Q: What does transition-state theory on r2SCAN+rVV10 (no better than guessing on published processes) give for the initial uptake of MoCl5 after the inhibitor butylphosphonic acid (100 Pa; a layer with a one-molecule gap in each cell wherever it stays) on H-Si(100) (2×1, singly terminated dimer atoms) relative to a-SiO2 at a surface OH coverage of 4.1 nm⁻² (P_prec = 10 Pa) (remark: this method missed its lab check on sticking probabilities; first steps on ideal surfaces, not a film's selectivity; one patch of a glass that a learned potential made; the slab has a lower form; this approach missed its lab check on selectivity)?
A: The log₁₀[r_uptake(H-terminated Si)/r_uptake(SiO2)] at 250 °C is -4.0, the log₁₀[r_uptake(H-terminated Si)/r_uptake(SiO2)] at 400 °C is -3.7 and the log₁₀[r_uptake(H-terminated Si)/r_uptake(SiO2)] at 550 °C is -3.5.

Task: estimate the ωB97X-D3(BJ) result for gaseous AlH(vinyl)⁻ (singlet, anion of: hydrido(vinyl)aluminium).
Answer: charge on the Al atom from Hirshfeld population analysis (HPA) -0.27 e, Hirshfeld charge on the terminal H atom bonded to the central Al -0.27 e and net charge on the vinyl ligand from Hirshfeld population analysis -0.46 e